{"compound": "Li3NbS4", "space_group": "P-43m", "system": "Cu substituting for Li, 1 in 12", "method": "MACE-MPA-0 (machine-learned potential)", "substitutional energy [eV]": 1.6}
{"compound": "ordered Hf0.5Zr0.5H2", "space_group": "C2/m, No. 12", "method": "GGA-PBEsol", "volume [Å3/atom]": 9}